Simulation summary

* amorphous ternary oxide containing indium and zinc in a mole ratio of 2 to 1, O atom (bonded to 2 In and 3 Zn at 1.95 to 2.64 Å), defect-free, quenched sample 4: r2SCAN (remark: such values missed their lab check; a learned potential made the glass) NQCC C_Q for ¹⁷O 1.84 MHz, asymmetry ηQ of the quadrupole coupling tensor 0.80